First-principles data

A neutral Se-on-Ag antisite in Ag4SnSe5 (I4/m) (40-atom cell) was studied in r2SCAN, where its density of electronic states g(E) within roughly 0.4 eV on either side of the Fermi level equals 0.401 states/eV per atom. Fe substituting for Mn in W2MnB2 (P4/mbm) (1 in 6) was studied in r2SCAN+rVV10 (remark: not the ground state), where its density of electronic states g(E) within roughly 0.4 eV on either side of the Fermi level equals 0.345 states/eV per atom, its spin polarization around the Fermi energy equals -9.19 %, its total spin magnetic moment of the cell equals 14.46 μB and its largest local magnetic moment (spin contribution) equals 2.483 μB. Pd$_4$W (I4/m) was studied in LDA, where its density of electronic states g(E) within roughly 0.4 eV on either side of the Fermi level equals 0.678 states/eV per atom. Within PBEsol, a neutral N interstitial defect in NbHf$_6$C$_7$ (R-3m) (42-atom supercell) is found to have a density of electronic states g(E) within roughly 0.4 eV on either side of the Fermi level of 0.235 states/eV per atom. Within HSE06, a neutral Au vacancy defect (site 6 of 7) in Cu$_3$Au$_{13}$ (Amm2) (32-atom supercell) is found to have a density of electronic states g(E) within roughly 0.4 eV on either side of the Fermi level of 0.226 states/eV per atom. Within GAM, Al substituting for Zn in Mg3Pt3Zn2 (P63/mcm) (1 in 8) is found to have a density of electronic states g(E) within roughly 0.4 eV on either side of the Fermi level of 0.387 states/eV per atom. Within HSE06, Ti3Ni (P4/mmm) is found to have a density of electronic states g(E) within roughly 0.4 eV on either side of the Fermi level of 0.833 states/eV per atom. Within rev-vdW-DF2, HfIr3B4 (P63/m) is found to have a density of electronic states g(E) within roughly 0.4 eV on either side of the Fermi level of 0.255 states/eV per atom. Within HSE06, a neutral Al vacancy defect in Sn$_2$Al$_3$CoY$_3$ (P31m) (27-atom supercell) is found to have a density of electronic states g(E) within roughly 0.4 eV on either side of the Fermi level of 0.288 states/eV per atom. Within PBEsol, neutral interstitial Si in CoHfSi (Pnma) (24-atom supercell) is found to have a density of electronic states g(E) within roughly 0.4 eV on either side of the Fermi level of 0.517 states/eV per atom. NiRh$_2$Ti (P4/mmm) was studied in LDA, where its density of electronic states g(E) within roughly 0.4 eV on either side of the Fermi level equals 0.942 states/eV per atom. A neutral Pt vacancy defect in Pt$_2$Y$_7$Se$_2$ (Imm2) (33-atom supercell) was studied in HISS, where its density of electronic states g(E) within roughly 0.4 eV on either side of the Fermi level equals 0.593 states/eV per atom. A neutral La vacancy defect in Y$_4$La (R-3m) (35-atom supercell) was studied in r2SCAN, where its density of electronic states g(E) within roughly 0.4 eV on either side of the Fermi level equals 1.574 states/eV per atom. Within PBEsol, MoCr$_2$W$_2$ZrN$_6$ (P312) is found to have a density of electronic states g(E) within roughly 0.4 eV on either side of the Fermi level of 0.560 states/eV per atom. A neutral Tl vacancy defect in TlPt$_5$As (P4/mmm) (28-atom supercell) was studied in mTASK, where its density of electronic states g(E) within roughly 0.4 eV on either side of the Fermi level equals 0.432 states/eV per atom. Within HSE06, a neutral Pd vacancy (12-fold site) in Pd2Sn (P-62m) (27-atom cell) is found to have a density of electronic states g(E) within roughly 0.4 eV on either side of the Fermi level of 0.243 states/eV per atom. A neutral Sc-on-La antisite in LaScZn4 (F-43m) (24-atom cell) was studied in PBEsol, where its density of electronic states g(E) within roughly 0.4 eV on either side of the Fermi level equals 0.770 states/eV per atom. Within PBEsol, Ta$_3$Ti$_5$C$_4$ (R3m) (remark: doubtful: the average over energy may be far from the value at the Fermi level itself, and can even change the other way) is found to have a density of electronic states g(E) within roughly 0.4 eV on either side of the Fermi level of 0.647 states/eV per atom. Within r2SCAN, a neutral Se-on-Ni antisite defect (4-fold site) in Ni$_5$PdSe$_8$ (I-4m2) (28-atom supercell) is found to have a density of electronic states g(E) within roughly 0.4 eV on either side of the Fermi level of 0.526 states/eV per atom. Within WC, substitutional Sb on the Ru site in RuO$_2$ (ruthenium(IV) oxide) (Pa-3) (substitution level 1/8) is found to have a density of electronic states g(E) within roughly 0.4 eV on either side of the Fermi level of 0.582 states/eV per atom. Within r2SCAN+SOC, Hf$_4$SiN$_3$ (P6$_3$/mmc) (remark: doubtful: the k-mesh, or the interpolation on it, may be too coarse) is found to have a density of electronic states g(E) within roughly 0.4 eV on either side of the Fermi level of 0.355 states/eV per atom. Within HSEsol, Ti substituting for V in VRh3 (Pm-3m) (25% Ti) is found to have a density of electronic states g(E) within roughly 0.4 eV on either side of the Fermi level of 0.406 states/eV per atom. BaFe4Sb12 (Im-3) was studied in LDA, where its density of electronic states g(E) within roughly 0.4 eV on either side of the Fermi level equals 0.807 states/eV per atom, its spin polarization around the Fermi energy equals -31.97 % and its largest local magnetic moment (spin contribution) equals 0.433 μB. Within HISS+SOC, In$_2$RhS$_4$ (Imma) is found to have a density of electronic states g(E) within roughly 0.4 eV on either side of the Fermi level of 0.226 states/eV per atom.